CdCrF6 [R-3, rhombohedral], Ga_Cd, 1 in 4 | LDA+U | calculated widest gap in the density of states around E_F: 1.041 eV | calculated gap between the highest occupied and lowest unoccupied levels: 0.000 eV
TiAu4Zn3 [P4/mmm, tetragonal], Au_Ti^{0}, 32-atom cell | N12 | density of states within about 0.4 eV of the Fermi energy: 0.493 states/eV per atom
tricopper silicide [Pmmn, orthorhombic], Ni_Cu (site 1 of 2), 1 in 24 | HSE12 | density of states within about 0.4 eV of the Fermi energy: 0.208 states/eV per atom
Si4CGe3 [Pmm2, orthorhombic], P_Si (site 8 of 8), 6.25% P | HSE12 | density of states within about 0.4 eV of the Fermi energy: 0.083 states/eV per atom
MoSn2O6 [P42/mnm], (001) surface, 14.6 Å film | DFT (r2SCAN) | density of states within about 0.2 eV of the Fermi energy: 0.114 states/eV per atom | spin polarization ratio near the Fermi energy: 41.36 % | highest spin magnetic moment among all atomic sites: 1.177 μ_B
SrPb2F6 [Immm], (001) surface, 6.2 Å film | DFT (r2SCAN) | electron affinity (EA): 1.89 eV
CaLa2ThN4 (100) [I4/mmm, tetragonal], 5.1 Å film | DFT (PBEsol) | electron affinity (EA): 1.52 eV
TiIrPt2 [P4/mmm, tetragonal], Au_Pt, 1 in 16 | TM | density of states within about 0.4 eV of the Fermi energy: 0.500 states/eV per atom
Ta2NbP (010) [Cmcm, orthorhombic], 4.8 Å film | r2SCAN+SOC (remark: doubtful: it includes the strain energy of another functional's geometry) | surface energy per unit area: 2.69 J/m^2
SrPdCuGe2 [I-4m2], (100) surface, 4.3 Å film | DFT (PBEsol) | surface energy per unit area: 1.00 J/m^2
Sr2Au4AlSn3 [P-4m2, tetragonal], Ba_Sr, 1 in 6 | DFT (r2SCAN) (remark: doubtful: it includes the strain energy of another functional's geometry) | substitution energy: -0.11 eV
HfZr2S6 [P-31m, trigonal], 2D sheet, 3 layers | r2SCAN+D3(BJ) | calculated bandgap energy: 1.45 eV
Cu2HgSiSSe3 (010) [Cm, monoclinic], 8.0 Å film | MS-PBEl | electron affinity (EA): 4.31 eV
LaScRhSi2 [I-4m2], (100) surface, 8.3 Å film | HISS (remark: doubtful: it includes the strain energy of another functional's geometry) | surface energy per unit area: 1.70 J/m^2
Cd2Zn3Se2Te3 [Cm, monoclinic], S_Se (next to 2 Cd and 2 Zn), 1 in 6 | HLE16 | calculated widest gap in the density of states around E_F: 1.895 eV | calculated gap between the highest occupied and lowest unoccupied levels: 1.895 eV
Hf2ZrN [Pnna, orthorhombic] | hybrid DFT (HSE06) (remark: doubtful: it includes the strain energy of another functional's geometry) | ΔE_f: -1.01 eV per atom